* orthorhombic Sc$_5$Bi (space group Cmmm, #65): GGA-PBEsol min. optical phonon freq. at Γ (imag. as negative) 89.26 cm-1
* rhombohedral Ba$_2$PtSi (space group R3m, #160): SevenNet-0 (machine-learned potential) min. optical phonon freq. at Γ (imag. as negative) 36.83 cm-1